Calculated properties

[HSE] HfO2 in #137, arsenic substitutional on oxygen (As_O), with the pure elements as reservoirs (remark: an unsure finite-size correction; not checked against measurements): E_form (EF at midgap) = 7.67 eV, most stable charge state with the Fermi level at midgap = 7 e, formation energy at the VBM for charge state +7 = -14.43 eV
[rev-vdW-DF2 with HSE06 band edges] alpha-SnO in #129, chlorine interstitial (Cl_i), with the pure elements as reservoirs (remark: an unsure finite-size correction; a lower state may be missing; not converged with the cell's size; not checked against measurements): E_form (EF at midgap) = 0.57 eV, most stable charge state with the Fermi level at midgap = 1 e
[r2SCAN+rVV10 with HSE06 band edges] cubic InP in #216, tungsten interstitial (W_i), with the pure elements as reservoirs (remark: a lower state may be missing; not checked against measurements): E_form (EF at midgap) = 4.91 eV, most stable charge state with the Fermi level at midgap = 2 e
[r2SCAN with HSE06 band edges] zinc-blende GaAs in #216, rhodium substitutional on gallium (Rh_Ga), with the pure elements as reservoirs (remark: not checked against measurements): E_form (EF at midgap) = 1.91 eV, most stable charge state with the Fermi level at midgap = 0.00 e